Calculated properties

r2SCAN (our DFT code, relaxing) predicts that a Σ7 twist (111) grain boundary in Cu, second form has a GB expansion eGB of 0.282 Å and a grain boundary specific resistivity of 0.165 fΩ m².

kinetic Monte Carlo on r2SCAN (VASP) predicts that oxygen on Pt_ML/Ru(0001) exposed to 1 L O2 at 350 K has an O coverage of 0.00 ML.

PET-MAD (a learned potential) gives a Σ5(310) grain boundary in Mo with C in hole 1 and C in hole 3 and C for its roomy atom and C for its tight atom an average segregation energy per defect of -0.945 eV and a GB expansion eGB of 1.47 Å.

PET-MAD (a learned potential) predicts that Si hopping along C(for Si²⁺)-O-Si³⁺ at a Si(001)/SiO2 interface, model A (across 18: Si-O-Si 144°) has a formation energy with respect to the atom in crystalline silicon of 1.98 eV and a reaction energy of the hop of 2.42 eV.

HSE06 + spin-orbit coupling predicts that the Sb_Si defect at film site 1 of Si/a-Mo0.33Si0.67 interface sample 3 (coordination environment: 2 Mo, 2 Si) has a dopant segregation energy referenced to the bulk of -1.56 eV and a change in electron Schottky barrier height of -0.0511 eV.

PET-MAD (a learned potential) gives a Σ5(210) grain boundary in Co (structure 2) an EGB of 1.56 J/m^2 and a GB expansion eGB of 0.137 Å.

OrbMol (a learned potential, on PBE0 structures) predicts that the AlF + H3Si–F insertion reaction has a complex binding energy of 15.46 kJ mol⁻¹ and a reaction energy ΔE of -100.40 kJ mol⁻¹.

r2SCAN (VASP, relaxed) predicts that a-Ti0.50Si0.50/Si (wide contact sample 2, dopant: As_Si, plane 4, site 1, NN: 4 Si) has a dopant segregation energy referenced to the bulk of -0.209 eV, a change in electron Schottky barrier height of -0.181 eV and a dopant-induced volume change of -0.717 Å³.